DFT results

ordered Al1.25In0.75O3 (space group P1, #1); rSCAN (remark: doubtful: it includes the strain energy of another functional's geometry); mixing energy relative to In2O3 and Al2O3 in the Pbcn structure: 24.79 meV atom⁻¹